DFT results

formula; symmetry; method; result
Au4RhMg5; P4/mmm, no. 123; r2SCAN; "nearest-neighbour Mg–Rh distance 2.70 angstrom; nearest-neighbour Mg–Au distance 2.81 angstrom"
UY2NaS6; R3, no. 146; r²SCAN+rVV10; "nearest-neighbour U–S distance 2.62 angstrom; nearest-neighbour Y–S distance 2.70 angstrom; nearest-neighbour Na–S distance 2.77 angstrom"
ScCs3O3; P2_1/c, no. 14; r²SCAN+rVV10; "nearest-neighbour Sc–O distance 1.95 angstrom; nearest-neighbour Cs–O distance 2.85 angstrom"
AgYSrSe3; Cmcm, no. 63; r²SCAN+rVV10; "nearest-neighbour Ag–Se distance 2.60 angstrom; nearest-neighbour Y–Se distance 2.91 angstrom; nearest-neighbour Sr–Se distance 3.08 angstrom"
Pd5Fe; P-62m, no. 189; r2SCAN; "NN Pd–Pd separation 2.71 angstrom; nearest-neighbour Fe–Pd distance 2.73 angstrom"
Mn3TiP2; C2/m, no. 12; r2SCAN; "nearest-neighbour Mn–P distance 2.20 angstrom; nearest-neighbour Ti–P distance 2.62 angstrom; nearest-neighbour Ti–Mn distance 2.77 angstrom"
Bi3Pd5Ba; Cmcm, no. 63; r2SCAN; "nearest-neighbour Pd–Bi distance 2.69 angstrom; NN Pd–Pd separation 2.82 angstrom; nearest-neighbour Ba–Bi distance 3.65 angstrom"
Al4GaPt3La2; P-4m2, no. 115; r2SCAN; "nearest-neighbour Pt–Al distance 2.49 angstrom; nearest-neighbour Ga–Al distance 2.58 angstrom; nearest-neighbour La–Al distance 3.30 angstrom"
KNa3Se2O6; P-3, no. 147; r2SCAN; "nearest-neighbour Se–O distance 1.70 angstrom; nearest-neighbour Na–O distance 2.34 angstrom; nearest-neighbour K–O distance 2.78 angstrom"
Ta4Ti2C3Sb3; C2/c, no. 15; r2SCAN; "nearest-neighbour Ta–C distance 2.19 angstrom; nearest-neighbour Ti–C distance 2.19 angstrom; nearest-neighbour Ti–Sb distance 2.84 angstrom"
In4ZnLa; P2_1/m, no. 11; r2SCAN; "nearest-neighbour Zn–In distance 2.71 angstrom; NN In–In separation 2.96 angstrom; nearest-neighbour La–In distance 3.30 angstrom"
C16H18Cu3N2O18P4; P-1, no. 2; r²SCAN+rVV10; "nearest-neighbour H–O distance 0.98 angstrom; nearest-neighbour N–H distance 1.03 angstrom; nearest-neighbour H–C distance 1.08 angstrom; nearest-neighbour C–O distance 1.25 angstrom; NN C–C separation 1.38 angstrom; nearest-neighbour P–O distance 1.51 angstrom"